Calculated properties

| compound | symmetry | theory | result |
|---|---|---|---|
| MgP<sub>2</sub>N<sub>4</sub> | R-3, no. 148 | a learned potential, quasi-harmonic to first order, on a structure that the potential relaxed and DFT didn't | mean linear thermal expansion at 300 K by a learned potential 1.5 10⁻⁶/K; mean linear thermal expansion from 300 to 1000 K by a learned potential 3.1 10⁻⁶/K; mean Grüneisen parameter at 300 K by a learned potential 0.43; thermal pressure coefficient at 300 K by a learned potential 0.93 MPa/K; thermal expansion along a at 300 K by a learned potential 0.9 10⁻⁶/K; thermal expansion along b at 300 K by a learned potential 0.9 10⁻⁶/K |
| TaRe<sub>4</sub>Al<sub>4</sub> intermetallic | I4/mmm, no. 139 | a learned potential, quasi-harmonic to first order, on a structure that the potential relaxed and DFT didn't | mean linear thermal expansion at 300 K by a learned potential 6.2 10⁻⁶/K; mean linear thermal expansion from 300 to 1000 K by a learned potential 6.8 10⁻⁶/K; mean Grüneisen parameter at 300 K by a learned potential 1.64; thermal pressure coefficient at 300 K by a learned potential 4.14 MPa/K; thermal expansion along a at 300 K by a learned potential 5.3 10⁻⁶/K; thermal expansion along b at 300 K by a learned potential 5.3 10⁻⁶/K |
| SmBi3Cr4O12 | Pm | a learned potential, quasi-harmonic to first order, on a structure that the potential relaxed and DFT didn't | mean linear thermal expansion at 300 K by a learned potential 8.0 10⁻⁶/K; mean linear thermal expansion from 300 to 1000 K by a learned potential 9.3 10⁻⁶/K; mean Grüneisen parameter at 300 K by a learned potential 1.59; thermal pressure coefficient at 300 K by a learned potential 4.57 MPa/K |
| Cu<sub>10</sub>Sn<sub>3</sub> intermetallic | P6<sub>3</sub>/m, no. 176 | a learned potential, quasi-harmonic to first order, on a structure that the potential relaxed and DFT didn't | mean linear thermal expansion at 300 K by a learned potential 18.0 10⁻⁶/K; mean Grüneisen parameter at 300 K by a learned potential 2.31; thermal pressure coefficient at 300 K by a learned potential 6.58 MPa/K; thermal expansion along a at 300 K by a learned potential 18.9 10⁻⁶/K; thermal expansion along b at 300 K by a learned potential 18.9 10⁻⁶/K; thermal expansion along c at 300 K by a learned potential 16.2 10⁻⁶/K |